Calculated properties

* Mn5O32Re6Sr6 in No. 148: r²SCAN+U V/N 14.2 Å³/atom
* Dy3SnC in Pm-3m: r²SCAN+rVV10 V/N 22.9 Å³/atom
* Au2SnY2 in No. 136: DFT (r2SCAN) V/N 23.4 Å³/atom
* CaCu3S4 in No. 164: DFT (r2SCAN) V/N 19.0 Å³/atom
* LiCa2Ga in Fm-3m: DFT (PBE) V/N 26.3 Å³/atom
* chalcopyrite zinc silicon arsenide in No. 122: hybrid DFT (HSE06) V/N 21.7 Å³/atom
* FeO4Ru in No. 109: DFT (r2SCAN) V/N 10.3 Å³/atom
* PdICl in Pca21: r²SCAN+rVV10 V/N 26.7 Å³/atom
* Rb2NaBa2BiI4 in P2/m: DFT (r2SCAN) V/N 48.4 Å³/atom
* BMnO3 in No. 15: PBE+U V/N 9.6 Å³/atom
* B2H7Na in No. 18: DFT (r2SCAN) V/N 8.7 Å³/atom
* Co7Pt in No. 42: DFT (r2SCAN) V/N 11.4 Å³/atom
* CoFePt in No. 44: DFT (PBE) V/N 13.0 Å³/atom
* Mn7O12 in No. 2: r²SCAN+U V/N 10.9 Å³/atom
* Ga4Hg3Se9 in No. 5: r²SCAN+rVV10 V/N 25.6 Å³/atom
* BiBr6CsPb in No. 11: r²SCAN+rVV10 V/N 35.8 Å³/atom